{"formula": "TeO2 in non-crystalline form", "case": "reaction Te-O + H2O → Te-OH + H-O of one molecule with one Te-O bond, at one 2.13 Å bond picked for a low transition state, with the attacked Te bonded to 4 O, and the leaving O to 2 Te at an angle of 112° to the bond, with the molecule beside it, before it reacts", "xc": "r2SCAN+rVV10", "remark": "a learned potential made the glass; other bonds change too", "Te···O separation of the attacked centre and the leaving atom [Å]": 2.44, "internuclear distance r between the attacked tellurium and the oxygen of the attacking molecule [Å]": 3.43, "distance of the transferred hydrogen atom from the molecule's oxygen atom [Å]": 1.01, "O(leaving)–H(transferred) distance [Å]": 1.66}